Calculated properties

We ran DFT (PBEsol) on rhombohedral As3In5NSb (No. 160) and found that its formation enthalpy is 0.03 eV/atom.
When LaPdAl5 (P4/mmm) is calculated with DFT (PBEsol), the bulk elastic modulus is 86 GPa.
When trigonal Pd12Sc3Ti (No. 164) is calculated with r2SCAN meta-GGA, the D(E) averaged from about 0.4 eV below to about 0.4 eV above EF is 0.700 states/eV per atom.
When monoclinic Cu2GeO3 (No. 9) is calculated with TASK, the calculated energy gap is 0.56 eV.
When trigonal Cd2Hg2STe3 (No. 156) (biaxial ε∥ = +1%, (0001) plane) is calculated with Stillinger-Weber (force field), the volume per atom is 31.8 Å³/atom.
When Cu2VCl6 (R3) is calculated with r2SCAN+D3(BJ), the net spin moment is 0.11 μ_B/atom.
When orthorhombic AlMnO8Sb2 (No. 65) is calculated with r2SCAN meta-GGA, the net spin moment is 0.33 μ_B/atom.
We ran rev-vdW-DF2 on hexagonal PoY (No. 194) and found that its D(E) averaged from about 0.2 eV below to about 0.2 eV above EF is 0.743 states/eV per atom, its arithmetic mean of the Voigt and Reuss shear moduli is 23.80 GPa, its Young's modulus (Voigt–Reuss–Hill average) is 62.36 GPa, its elastic constant C11 is 78.39 GPa, its elastic constant C12 is 38.34 GPa and its elastic constant C13 is 43.16 GPa.
When CoAuPd4Sn6 (P-3m1) is calculated with DFT-LDA, the D(E) averaged from about 0.4 eV below to about 0.4 eV above EF is 0.493 states/eV per atom.
We ran r2SCAN+D3(BJ) on rhombohedral Cl2GeLa2 (No. 166) (biaxial ε∥ = +2.4%, (0001) plane) (remark: doubtful: two programs disagree under rev-vdW-DF2) and found that its directional harmonic mean hole mass ⟨1/mh*⟩⁻¹ is 0.871 m0.
We ran DFT (PBEsol) on trigonal InLiO6Pb2 (No. 162) and found that its D(E) averaged from about 0.2 eV below to about 0.2 eV above EF is 0.621 states/eV per atom.
When tetragonal CaPbTe2 (No. 123) is calculated with MACE-MPA-0 (machine-learned potential), the lowest optical phonon frequency at Γ (imaginary shown as negative) is 32.33 cm-1.